Within r²SCAN+rVV10, Y2Ni2S5 (space group P4/mmm) (remark: the magnetic order is undecided) is found to have a net magnetic moment μ of 0.13 μ_B/atom.
Within r²SCAN+rVV10, MnP-type FeS is found to have a net magnetic moment μ of 0.00 μ_B/atom.
Within r²SCAN+U, SrFeSi2O6 (space group Pbca) is found to have a net magnetic moment μ of 0.00 μ_B/atom.
α-MnTe was studied in r²SCAN+rVV10, where its net magnetic moment μ equals 0.00 μ_B/atom.
Within r²SCAN+rVV10, MgRu3Sb3 (space group P1) is found to have a net magnetic moment μ of 0.00 μ_B/atom.
Within r²SCAN+rVV10, La2S3 (space group R-3c) is found to have a net magnetic moment μ of 0.00 μ_B/atom.
Mg3NiPd12B2 (space group R3m) was studied in PBEsol, where its net magnetic moment μ equals 0.00 μ_B/atom.
Within r2SCAN, Cd4Sb2O9 (space group P-3c1) is found to have a net magnetic moment μ of 0.00 μ_B/atom.
Within r2SCAN, Mn3Cu3Ge2 (space group P-6m2) is found to have a net magnetic moment μ of 0.00 μ_B/atom.
Within r2SCAN, LaVAl2 (space group C2/m) is found to have a net magnetic moment μ of 0.05 μ_B/atom.
Within r2SCAN, YAg3PdO4 (space group Cmce) is found to have a net magnetic moment μ of 0.00 μ_B/atom.
Within r²SCAN+U, BaCr2RuO6 (space group P312) is found to have a net magnetic moment μ of 0.20 μ_B/atom.
Within r²SCAN+rVV10, (AsF3)(BF3) (space group R3) is found to have a net magnetic moment μ of 0.00 μ_B/atom.
Within revTPSS, cubic CoSe2 (space group Pa-3) is found to have a net magnetic moment μ of 0.31 μ_B/atom.
Zn2ScSbN4 (space group Pm) was studied in r²SCAN+rVV10, where its net magnetic moment μ equals 0.00 μ_B/atom.
NaSr6Ni3O12 (space group R32) was studied in r2SCAN (remark: the magnetic order is undecided), where its net magnetic moment μ equals 0.14 μ_B/atom.
Within r²SCAN+rVV10, Cu2HfRuS5 (space group Pnma) is found to have a net magnetic moment μ of 0.00 μ_B/atom.
Within r2SCAN, Bi2UO6 (space group Immm) is found to have a net magnetic moment μ of 0.00 μ_B/atom.
Cs2TeO3 (space group P-3m1) was studied in r2SCAN, where its net magnetic moment μ equals 0.00 μ_B/atom.
Within r2SCAN, YPO4 (space group P-4m2) is found to have a net magnetic moment μ of 0.00 μ_B/atom.
Ni3(PO4)2 (space group R-3m) was studied in r²SCANh, where its net magnetic moment μ equals 0.00 μ_B/atom.
Within r2SCAN, Sc3Pt4In (space group Pmma) is found to have a net magnetic moment μ of 0.00 μ_B/atom.
Within HSE06, Na2CdZrO4 (space group P2/c) is found to have a net magnetic moment μ of 0.00 μ_B/atom.
TaFe2Rh (space group Fm-3m) was studied in r2SCAN, where its net magnetic moment μ equals 1.35 μ_B/atom.
Within r²SCAN+rVV10, Si3BP5 (space group P3m1) is found to have a net magnetic moment μ of 0.00 μ_B/atom.
CaMn2GeN4 (space group P21/c) was studied in r2SCAN, where its net magnetic moment μ equals 0.38 μ_B/atom.
RuAl2Sn4 (space group P2/m) was studied in r2SCAN, where its net magnetic moment μ equals 0.00 μ_B/atom.
Mg3NbO5 (space group P321) was studied in r2SCAN, where its net magnetic moment μ equals 0.00 μ_B/atom.
Within r2SCAN, gamma-Si3N4 (space group Fd-3m) is found to have a net magnetic moment μ of 0.00 μ_B/atom.
RbLiGa2Te4 (space group P31) was studied in HSE06, where its net magnetic moment μ equals 0.00 μ_B/atom.
CuSn2Bi3 (space group P3m1) was studied in r²SCAN+rVV10, where its net magnetic moment μ equals 0.00 μ_B/atom.
Within PBEsol, ScFe6Si6 (space group P6/mmm) is found to have a net magnetic moment μ of 0.00 μ_B/atom.